Computed values

mBEEF run on trigonal AlSbSiS [P3m1, no. 156] finished: hole eff. mass (directional harmonic avg.) = 0.243 m_0
r²SCAN run on orthorhombic Ag2TiS2Te [Cmc2_1, no. 36] finished: hole eff. mass (directional harmonic avg.) = 0.684 m_0
r²SCAN run on tetragonal InGa6P7 [I-4m2, no. 119] finished: hole eff. mass (directional harmonic avg.) = 0.247 m_0
TM run on 9R-barium metasilicate, (0001)-plane biaxial strain: +1.5% finished: hole eff. mass (directional harmonic avg.) = 1.817 m_0